Compound; Space group; Method; Remark; Result
Ba₂Sr₃CaMg₂Si₄O₁₆; Pm; r2SCAN; signs depend on the cell's orientation; "second-harmonic generation coefficient d33 0.07 pm/V; second-harmonic generation coefficient d32 -0.07 pm/V; second-harmonic generation coefficient d12 -0.06 pm/V; second-harmonic generation coefficient d13 -0.06 pm/V; second-harmonic generation coefficient d11 -0.03 pm/V; second-harmonic generation coefficient d31 -0.01 pm/V"
MgGa₂S₄; I4̄; r2SCAN; signs depend on the cell's orientation; "second-harmonic generation coefficient d14 -11.3 pm/V; second-harmonic generation coefficient d31 -1.59 pm/V"
NaDy(SO₄)₂·H₂O; P3₁21; r2SCAN; signs depend on the cell's orientation; second-harmonic generation coefficient d11 0.01 pm/V
Y₁₁Nb₃O₂₄; P1; r2SCAN; signs depend on the cell's orientation; "second-harmonic generation coefficient d13 0.11 pm/V; second-harmonic generation coefficient d16 -0.05 pm/V; second-harmonic generation coefficient d31 0.04 pm/V; second-harmonic generation coefficient d14 0.00 pm/V"
WTe₂; R3m; r2SCAN; signs depend on the cell's orientation; "second-harmonic generation coefficient d33 -29.7 pm/V; second-harmonic generation coefficient d22 -28.1 pm/V; second-harmonic generation coefficient d31 -5.59 pm/V"
Au3NbTe2Se2; Cmm2; r2SCAN; signs depend on the cell's orientation; "second-harmonic generation coefficient d32 -35.8 pm/V; second-harmonic generation coefficient d33 28.8 pm/V; second-harmonic generation coefficient d31 0.15 pm/V"
BaSn2O3; C2; r2SCAN; signs depend on the cell's orientation; "second-harmonic generation coefficient d22 -7.32 pm/V; second-harmonic generation coefficient d14 -2.94 pm/V; second-harmonic generation coefficient d23 -2.55 pm/V; second-harmonic generation coefficient d16 -0.14 pm/V"
K₂SrP₄O₁₂; I4̄; r2SCAN; signs depend on the cell's orientation; "second-harmonic generation coefficient d31 0.23 pm/V; second-harmonic generation coefficient d14 -0.04 pm/V"